Calculated properties

PBEsol predicts that Zr4CN3 (010) (C2/m, #12) (6.5 Å slab) has a specific surface energy of 3.08 J m⁻².
WC predicts that the (110) surface of Mo (Im-3m) (11.2 Å film) (remark: doubtful: it includes the strain energy of another functional's geometry) has a specific surface energy of 3.13 J m⁻². As measured, Mo (Im-3m) has a mean surface energy of 1.96 J/m² (solid at melting point).
PET-OMat-S (machine-learned potential) predicts that WThB4 (010) (Cmmm, #65) (14.4 Å slab) has a specific surface energy of 2.04 J m⁻².
AM05 predicts that cubic zirconium nitride (110) (8.0 Å slab) (remark: doubtful: it includes the strain energy of another functional's geometry) has a specific surface energy of 2.98 J m⁻².
PBE gives TaGe2Sb (11-20) (R3m, #160) (5.5 Å slab) (remark: doubtful: it includes the strain energy of another functional's geometry) a specific surface energy of 0.61 J m⁻².
r²SCAN predicts that Fe3Mn2 (001) (Fmmm, #69) (9.9 Å slab) (remark: doubtful: it includes the strain energy of another functional's geometry) has a specific surface energy of 2.73 J m⁻².
PBE gives α-alumina (0001) (8.7 Å slab) a specific surface energy of 1.59 J m⁻². In the lab, Al2O3 (R-3c) shows a mean surface energy of 1 J/m² (from equilibrium with liquid nickel, sessile drop).
rigid-ion Morse (force field) predicts that GeSiO4 (010) (P2_1/c, #14) (6.6 Å slab) has a specific surface energy of 1.86 J m⁻².
PET-OMAD-S (machine-learned potential) gives the (11-20) surface of Ti2CN (R-3m) (6.1 Å film) a specific surface energy of 3.46 J m⁻².
PBE gives Ti2SiGe (010) (P-6m2, #187) (7.0 Å slab) (remark: doubtful: it includes the strain energy of another functional's geometry) a specific surface energy of 1.61 J m⁻².
PBE+D4 gives the (110) surface of CsCl (cesium chloride) (Pm-3m, #221) (16.8 Å slab) a specific surface energy of 0.23 J m⁻².
CHGNet 0.3.0 (machine-learned potential) gives the (10-10) surface of InN (indium nitride) (15.3 Å slab) a specific surface energy of 0.65 J m⁻².
SevenNet-0 (machine-learned potential) gives SnCuAg2 (010) (P2_1/m, #11) (4.6 Å slab) a specific surface energy of 0.66 J m⁻².
PBEsol gives GaInPSb (11-20) (P3m1, #156) (6.3 Å slab) a specific surface energy of 0.55 J m⁻².
PBEsol predicts that InScN2 (110) (P4/mmm, #123) (6.8 Å slab) has a specific surface energy of 1.07 J m⁻².
PBE predicts that Zn3SnMg2S3Se3 (10-10) (P31m, #157) (6.0 Å slab) has a specific surface energy of 0.29 J m⁻².
PBE predicts that wurtzite-derived magnesium germanium nitride (100) (8.3 Å slab) has a specific surface energy of 1.57 J m⁻².
PBE+D3(BJ) predicts that the (110) surface of GaSb (gallium antimonide) (10.7 Å slab) (remark: doubtful: it includes the strain energy of another functional's geometry) has a specific surface energy of 0.70 J m⁻².
PET-OMat-S (machine-learned potential) predicts that Al5Ni2CoRh2 (100) (C2/m, #12) (17.6 Å slab) has a specific surface energy of 1.76 J m⁻².
PBE predicts that AuCu3-type lanthanum tristannide (111) (11.1 Å slab) has a specific surface energy of 0.47 J m⁻².
rSCAN gives Al3Ga2As5 (100) (I-4m2, #119) (4.1 Å slab) (remark: doubtful: it includes the strain energy of another functional's geometry) a specific surface energy of 0.63 J m⁻².
PBE predicts that NiMg3C4 (010) (Immm, #71) (8.6 Å slab) (remark: doubtful: it includes the strain energy of another functional's geometry) has a specific surface energy of 0.53 J m⁻².
WC gives ZrHf (11-20) (P-6m2, #187) (4.8 Å slab) (remark: doubtful: it includes the strain energy of another functional's geometry) a specific surface energy of 1.87 J m⁻².
r²SCAN gives Mn2Ta (10-10) (P6_3/mmc, #194) (8.2 Å slab) (remark: doubtful: it includes the strain energy of another functional's geometry) a specific surface energy of 3.44 J m⁻².